Calculated properties

[r²SCAN on HSE06 geometries] wurtzite AlN (P63mc), Hf on Al's site next to Sc on Al's site, charge 0, spin 1/2, about C1 symmetry, nucleus: Al with 4 N at 1.86 to 1.92 Å, 3.05 Å from the atom with the most spin (remark: the isotropic part lacks core polarization): isotropic ²⁷Al HFCC = -1.91 MHz, axial part b of the aluminum-27 hyperfine interaction (A∥ = A_iso + 2b) = 4.96 MHz
[r²SCAN] a-In-Ga-O (cation ratio In:Ga = 1:1), O atom (bonded to 4 In; to 3 In without the defect; 3.42 Å from the defect) at an O vacancy (charge +2; the missing O was bonded to 3 In and 1 Ga; nearest metals In at 2.4 Å, In at 2.4 Å, Ga at 2.5 Å, In at 2.6 Å and Ga at 3.1 Å) (remark: such values missed their lab check; a learned potential made the glass; includes a lasting rearrangement of the glass): ¹⁷O quadrupole coupling C_Q (eQV_zz/h) = 1.62 MHz, asymmetry parameter of the nuclear quadrupole interaction = 0.34
[GGA-PBEsol] Au_5 on F-terminated TiN(111), F filling every site of the next N layer, unreacted with the surface (remark: the same calculation in r2SCAN+rVV10 missed its lab check; a larger cell may hold a lower, longer shape; the heaped form may be barely stable, or a saddle; an idealized termination): E(heaped or upright) − E(flat-lying) = 0.05 eV
[RPBE//r²SCAN+rVV10] adsorbate-free Re(0001), reaction N2H4 → NH2* + NH2* (dissociative adsorption), 1.05 nm² cell (remark: not checked against measurements): adsorption energy prior to reaction, negative for binding = -0.69 eV, reaction energy relative to the separated reactants = -2.46 eV